cubic diamond (C), substitutional Pt dopant
functional: HSE
nearest-neighbor Pt-C distance (charge state +2): 1.84 Å
magnitude of the Pt displacement from its lattice site for defect charge +2: 0.02 Å
nearest-neighbor Pt-C distance (charge state +1): 1.85 Å
magnitude of the Pt displacement from its lattice site for defect charge +1: 0.09 Å
nearest-neighbor Pt-C distance (charge state 0): 1.83 Å
magnitude of the Pt displacement from its lattice site for defect charge 0: 0.22 Å